Calculated properties

- Mg2PbGeAs4 (space group #82): WC formation energy -0.16 eV per atom